- CoSb2Sc3 (Pnma): r2SCAN density ρ 5.69 g/cm3, decomposition energy (negative if stable) 55 meV per atom, cohesive energy Ec 4.46 eV/atom, D(EF) 0.45 per eV per atom